DFT results

r2SCAN run on Cu2ZnSiS4 [Pmn21] finished: inverse absorption coefficient α⁻¹ at 30.4 nm from time-dependent density functional theory = 54.6 nm, inverse absorption coefficient α⁻¹ at 58.4 nm from time-dependent density functional theory = 15.2 nm, R(30.4 nm) from TDDFT = 0.26 %, R(58.4 nm) from TDDFT = 9.9 %
r2SCAN run on MgRu4Si3 [P4/mmm] finished: inverse absorption coefficient α⁻¹ at 30.4 nm from time-dependent density functional theory = 26.4 nm, inverse absorption coefficient α⁻¹ at 58.4 nm from time-dependent density functional theory = 7.2 nm, R(30.4 nm) from TDDFT = 0.76 %, R(58.4 nm) from TDDFT = 26.4 %, ratio of the absorption depth at 30.4 nm to that at 58.4 nm = 3.7
r2SCAN run on CrPRu [Pnma] finished: inverse absorption coefficient α⁻¹ at 30.4 nm from time-dependent density functional theory = 28.6 nm, inverse absorption coefficient α⁻¹ at 58.4 nm from time-dependent density functional theory = 7.4 nm, R(30.4 nm) from TDDFT = 0.38 %, R(58.4 nm) from TDDFT = 26.8 %
r2SCAN run on Ni2In-type dicobalt germanide finished: inverse absorption coefficient α⁻¹ at 30.4 nm from time-dependent density functional theory = 18.9 nm, inverse absorption coefficient α⁻¹ at 58.4 nm from time-dependent density functional theory = 9.1 nm, R(30.4 nm) from TDDFT = 0.72 %, R(58.4 nm) from TDDFT = 16.7 %
r2SCAN run on cubic GaMo4S8 finished: inverse absorption coefficient α⁻¹ at 30.4 nm from time-dependent density functional theory = 26.1 nm, inverse absorption coefficient α⁻¹ at 58.4 nm from time-dependent density functional theory = 8.7 nm, R(30.4 nm) from TDDFT = 0.23 %, R(58.4 nm) from TDDFT = 25.5 %
r2SCAN run on N6Zr5 [C2/m] finished: inverse absorption coefficient α⁻¹ at 30.4 nm from time-dependent density functional theory = 6.8 nm, inverse absorption coefficient α⁻¹ at 58.4 nm from time-dependent density functional theory = 8.5 nm, R(30.4 nm) from TDDFT = 7.34 %, R(58.4 nm) from TDDFT = 16.3 %
r2SCAN run on S4SiSr2 [P21/m] finished: inverse absorption coefficient α⁻¹ at 30.4 nm from time-dependent density functional theory = 62.8 nm, inverse absorption coefficient α⁻¹ at 58.4 nm from time-dependent density functional theory = 15.9 nm, R(30.4 nm) from TDDFT = 0.59 %, R(58.4 nm) from TDDFT = 3.6 %, ratio of the absorption depth at 30.4 nm to that at 58.4 nm = 3.9
r2SCAN run on GaCr4Se8 [F-43m] finished: inverse absorption coefficient α⁻¹ at 30.4 nm from time-dependent density functional theory = 122.9 nm, inverse absorption coefficient α⁻¹ at 58.4 nm from time-dependent density functional theory = 17.5 nm, R(30.4 nm) from TDDFT = 0.13 %, R(58.4 nm) from TDDFT = 9.1 %, ratio of the absorption depth at 30.4 nm to that at 58.4 nm = 7.0